[rigid-ion Morse (force field)] SnGeSiO6 (P2) (remark: without LO-TO splitting): highest optical phonon frequency at Γ = 1050 1/cm